Simulation summary

Calculations on the (10-10) surface of Ti2Ni3Cu3 (R32) (5.9 Å film) with MACE-MPA-0 (machine-learned potential) yield a surface energy per unit area of 1.78 J/m².
Calculations on Pb8Ru (P-62m) with rev-vdW-DF2 yield a mean atomic volume of 30.2 A^3/atom.
With r2SCAN0, we obtain for Hf replacing La (Hf_La) in LaRb3Cl6 (R-3) (1/4 substitution) a calculated widest band gap in the vicinity of the Fermi level of 4.689 eV, a calculated energy of the lowest unoccupied state relative to the highest occupied state of 2.823 eV, a total spin magnetic moment of the cell of 1 Bohr magnetons and a maximum local spin moment of 0.589 Bohr magnetons.
Calculations on Zr2HfO (Pnna) with PBEsol yield a D(E) averaged from about 0.4 eV below to about 0.4 eV above EF of 0.577 states/eV per atom.
With AM05, we obtain for a neutral P antisite on the B site (P_B) in Co2LaBP (I4mm) (25-atom simulation cell) a D(E) averaged from about 0.4 eV below to about 0.4 eV above EF of 0.693 states/eV per atom.
When undoped InN (P63mc) is measured, the band gap is 0.69 eV. With HSE06, we obtain for vanadium replacing In in rock-salt InN (Fm-3m) (1/16 substitution) (remark: doubtful: the run may have ended in a false, metastable or unconverged electronic or spin state) a calculated widest band gap in the vicinity of the Fermi level of 0.615 eV and a calculated energy of the lowest unoccupied state relative to the highest occupied state of 0.615 eV.
Calculations on Hf replacing Nb (Hf_Nb) (5-fold site) in tetragonal Nb4N3 (1/20 substitution) with PET-MAD-S 1.6 (machine-learned potential) yield a substitution energy of -1.31 eV.
With r2SCAN, we obtain for Pt4MoNb (Pmmm) a cell length a of 2.783 Å, a b-axis lattice constant of 3.968 Å, a cell length c of 8.414 Å, a calculated density of 17.32 g/cm³, an average nearest-neighbor distance of 2.760 Å and a shortest interatomic distance of 2.715 Å.
Calculations on a (001) slab of MgCaS2 (thickness ≈ 8 Å, indices referred to the ordered cell, Mn substituted for the outermost Mg) with HISS yield a calculated band gap Eg of 3.77 eV.
Calculations on AlGa3N2P2 (Amm2) with r2SCAN yield a calculated energy of the lowest unoccupied state relative to the highest occupied state of 0.000 eV.
With MACE-MPA-0+D3(BJ) (machine-learned potential), we obtain for a neutral Se vacancy in BaYAgS2Se (Cmcm) (36-atom cell, from the pure elements) an E_form of 2.75 eV.
With LDA, we obtain for a neutral vacant Ni site (Va_Ni) (11-fold site) in Sn2InNi8 (Immm) (33-atom simulation cell) a D(E) averaged from about 0.4 eV below to about 0.4 eV above EF of 0.952 states/eV per atom.